Computed values

According to r²SCAN+rVV10, a surface O atom (bonded to Si, and to Al of the adsorbate; accepting an H bond from O; 0.3 Å below the adsorbate-free surface's top heavy atom) beside the adsorbed product of the step O-H* + AlMe3 → O-AlMe2* + CH4 on α-quartz SiO2(10-10) bearing 7.6 vicinal Si-OH per nm² (areal coverage of 0.76 per square nanometer) (remark: the product may have lower forms) has a d(O–Si) of 1.60 angstrom, an interatomic distance of the O-Al bond (substrate to adsorbate) of 1.80 angstrom and a r(H···A) as hydrogen-bond acceptor from O–H of 1.75 angstrom.
At the r²SCAN level, the F_i–O_i pair in zinc blende SiGe (ordered alloy, q = +1, point group Cs) shows an O-Si bond distance at the defect in the 64-site cell with one k-point of 1.608 angstrom, a F-Si bond distance at the defect in the 64-site cell with one k-point of 1.667 angstrom and a total spin magnetic moment of 0 μB.